r²SCAN predicts that AlGa2B2P5 (R3m, No. 160) has a theoretical direct gap Eg,dir of 1.056 eV. r2SCAN+D3(BJ) predicts that Pt3Zr2S3Se7 (P3m1, No. 156) (remark: doubtful: the gap is so narrow that the bands may be crossed or inverted) has a theoretical energy gap of 0.04 eV. HSE predicts that intermetallic Mg5Zr3 (I4/mmm, No. 139) (-1.5% biaxial strain in the (001) plane) has a theoretical energy gap of 0.00 eV. GGA-PBEsol gives intermetallic Co2Pb3 (P-4c2, No. 116) a volume of 19.6 Å^3/atom.